{"compound": "Fe3NiRh6", "space_group": "P2_1/m, No. 11", "system": "57Fe Mössbauer spectrum", "method": "DFT-r2SCAN", "mean isomer shift against α-iron [mm/s]": 0.06}
{"compound": "AgAsSe3F6", "space_group": "C2/m, No. 12", "method": "r2SCAN+rVV10", "electrons per atom (filled shells, Ag 4d)": 9.9, "band centre from the valence band top (filled shells, Ag 4d) [eV]": -2.64, "electrons per atom (filled shells, As 4s)": 0.6, "band centre from the valence band top (filled shells, As 4s) [eV]": -11.63, "electrons per atom (filled shells, As 4p)": 0.9, "band centre from the valence band top (filled shells, As 4p) [eV]": -7.87}
{"compound": "La3Rh2Ge3", "space_group": "Cmcm, No. 63", "method": "DFT-r2SCAN", "elastic constant (C44) [GPa]": 27.1, "elastic constant (C55) [GPa]": 22.2, "elastic constant (C66) [GPa]": 12.1}
{"compound": "Ti2RhIn", "space_group": "P4/mmm, No. 123", "method": "DFT-r2SCAN", "resistivity times mean free path along worst axis [×10⁻¹⁶ Ω m²]": 23.6}